Within binary-encounter-Bethe (BEB) theory on G0W0 levels//ωB97X-D3(BJ), gaseous SiCpF2 (name: (cyclopentadienyl)difluorosilicon) (remark: not checked against measurements) is found to have a total electron-impact ionization cross section Q_ion(10 eV) of 0.239 Å², a total electron-impact ionization cross section Q_ion(12 eV) of 0.893 Å², a total electron-impact ionization cross section Q_ion(15 eV) of 2.24 Å², a total electron-impact ionization cross section Q_ion(20 eV) of 5.41 Å², a total electron-impact ionization cross section Q_ion(30 eV) of 10.6 Å² and a total electron-impact ionization cross section Q_ion(50 eV) of 15.2 Å².
Within binary-encounter-Bethe (BEB) theory on G0W0 levels//ωB97X-D3(BJ), gaseous P(OH) (name: hydroxophosphorus) (remark: not checked against measurements) is found to have a total electron-impact ionization cross section Q_ion(10 eV) of 0.205 Å², a total electron-impact ionization cross section Q_ion(12 eV) of 0.611 Å², a total electron-impact ionization cross section Q_ion(15 eV) of 1.27 Å², a total electron-impact ionization cross section Q_ion(20 eV) of 2.47 Å², a total electron-impact ionization cross section Q_ion(30 eV) of 4.15 Å² and a total electron-impact ionization cross section Q_ion(50 eV) of 5.42 Å².
Within binary-encounter-Bethe (BEB) theory on G0W0 levels//ωB97X-D3(BJ), gaseous SnCp(OH) (name: (cyclopentadienyl)(hydroxo)tin) (remark: not checked against measurements) is found to have a total electron-impact ionization cross section Q_ion(10 eV) of 0.625 Å², a total electron-impact ionization cross section Q_ion(12 eV) of 1.80 Å², a total electron-impact ionization cross section Q_ion(15 eV) of 4.08 Å², a total electron-impact ionization cross section Q_ion(20 eV) of 8.12 Å², a total electron-impact ionization cross section Q_ion(30 eV) of 13.7 Å² and a total electron-impact ionization cross section Q_ion(50 eV) of 18.0 Å².
Within binary-encounter-Bethe (BEB) theory on Hartree-Fock orbitals with an ωB97M-V threshold, gaseous OsOCl (name: chlorooxoosmium) (remark: not checked against measurements) is found to have a total electron-impact ionization cross section Q_ion(10 eV) of 0.0492 Å², a total electron-impact ionization cross section Q_ion(12 eV) of 0.378 Å² and a total electron-impact ionization cross section Q_ion(15 eV) of 1.26 Å².
Within binary-encounter-Bethe (BEB) theory on G0W0 levels//ωB97X-D3(BJ), gaseous MgH(OMe) (name: hydrido(methoxo)magnesium) (remark: not checked against measurements) is found to have a total electron-impact ionization cross section Q_ion(10 eV) of 0.0156 Å², a total electron-impact ionization cross section Q_ion(12 eV) of 0.656 Å², a total electron-impact ionization cross section Q_ion(15 eV) of 1.77 Å², a total electron-impact ionization cross section Q_ion(20 eV) of 3.80 Å², a total electron-impact ionization cross section Q_ion(30 eV) of 6.33 Å² and a total electron-impact ionization cross section Q_ion(50 eV) of 8.16 Å².
gaseous Ru(C2H4)(CO)4 (name: tetracarbonyl(ethylene)ruthenium) was studied in binary-encounter-Bethe (BEB) theory on G0W0 levels//ωB97X-D3(BJ) (remark: not checked against measurements), where its total electron-impact ionization cross section Q_ion(10 eV) equals 0.492 Å², its total electron-impact ionization cross section Q_ion(12 eV) equals 1.57 Å², its total electron-impact ionization cross section Q_ion(15 eV) equals 3.34 Å², its total electron-impact ionization cross section Q_ion(20 eV) equals 7.72 Å², its total electron-impact ionization cross section Q_ion(30 eV) equals 15.1 Å² and its total electron-impact ionization cross section Q_ion(50 eV) equals 21.5 Å².
gaseous IrBr4 (name: iridium tetrabromide) was studied in binary-encounter-Bethe (BEB) theory on G0W0 levels//ωB97X-D3(BJ) (remark: not checked against measurements; a ground state's spin is unsure), where its total electron-impact ionization cross section Q_ion(10 eV) equals 0.215 Å², its total electron-impact ionization cross section Q_ion(12 eV) equals 1.56 Å², its total electron-impact ionization cross section Q_ion(15 eV) equals 5.34 Å², its total electron-impact ionization cross section Q_ion(20 eV) equals 11.2 Å², its total electron-impact ionization cross section Q_ion(30 eV) equals 18.2 Å² and its total electron-impact ionization cross section Q_ion(50 eV) equals 22.9 Å².
Within binary-encounter-Bethe (BEB) theory on G0W0 levels//ωB97X-D3(BJ), gaseous SiClI3 (name: chlorotriiodosilane) (remark: not checked against measurements) is found to have a total electron-impact ionization cross section Q_ion(10 eV) of 0.0514 Å², a total electron-impact ionization cross section Q_ion(12 eV) of 1.98 Å², a total electron-impact ionization cross section Q_ion(15 eV) of 6.09 Å², a total electron-impact ionization cross section Q_ion(20 eV) of 11.9 Å², a total electron-impact ionization cross section Q_ion(30 eV) of 18.7 Å² and a total electron-impact ionization cross section Q_ion(50 eV) of 22.5 Å².
Within binary-encounter-Bethe (BEB) theory on G0W0 levels//ωB97X-D3(BJ), gaseous SnH3 (name: tin trihydride) (remark: not checked against measurements) is found to have a total electron-impact ionization cross section Q_ion(10 eV) of 0.271 Å², a total electron-impact ionization cross section Q_ion(12 eV) of 0.639 Å², a total electron-impact ionization cross section Q_ion(15 eV) of 1.81 Å², a total electron-impact ionization cross section Q_ion(20 eV) of 3.43 Å², a total electron-impact ionization cross section Q_ion(30 eV) of 5.21 Å² and a total electron-impact ionization cross section Q_ion(50 eV) of 5.97 Å².
gaseous GeCl2(OEt) (name: dichloro(ethoxo)germanium) was studied in binary-encounter-Bethe (BEB) theory on G0W0 levels//ωB97X-D3(BJ) (remark: not checked against measurements), where its total electron-impact ionization cross section Q_ion(10 eV) equals 0.0565 Å², its total electron-impact ionization cross section Q_ion(12 eV) equals 0.319 Å², its total electron-impact ionization cross section Q_ion(15 eV) equals 2.22 Å², its total electron-impact ionization cross section Q_ion(20 eV) equals 6.23 Å², its total electron-impact ionization cross section Q_ion(30 eV) equals 11.9 Å² and its total electron-impact ionization cross section Q_ion(50 eV) equals 16.5 Å².
Within binary-encounter-Bethe (BEB) theory on G0W0 levels//ωB97X-D3(BJ), gaseous ReI3 (name: rhenium triiodide) (remark: not checked against measurements) is found to have a total electron-impact ionization cross section Q_ion(10 eV) of 0.528 Å², a total electron-impact ionization cross section Q_ion(12 eV) of 2.81 Å², a total electron-impact ionization cross section Q_ion(15 eV) of 7.35 Å², a total electron-impact ionization cross section Q_ion(20 eV) of 13.0 Å², a total electron-impact ionization cross section Q_ion(30 eV) of 19.3 Å² and a total electron-impact ionization cross section Q_ion(50 eV) of 22.6 Å².
Within binary-encounter-Bethe (BEB) theory on Hartree-Fock orbitals with an ωB97M-V threshold, gaseous ReS2 (name: rhenium disulfide) (remark: not checked against measurements) is found to have a total electron-impact ionization cross section Q_ion(10 eV) of 0.261 Å².